Calculated properties

- luzonite AlGa3As4 in P-43m, interstitial Fe, an ordered alloy: DD-RSH-CAM (remark: a lower state may be missing; a less sure level; may be too deep; less sure for a partly filled d or f shell; this method missed its lab check) donor level (0/+1) above Ev 1.79 eV, donor level (0/+1) below Ec 0.10 eV
- indium monophosphide, Tc at the In position, in its lowest form at each charge: r²SCAN (remark: one charge would lose its carrier to a band) double donor level (+1/+2) above Ev -0.04 eV, pressure dependence of the (+2/+1) level above EV, d(ET − EV)/dP -29 meV/GPa, rate of change with pressure of EC − ET for the (+2/+1) level 114 meV/GPa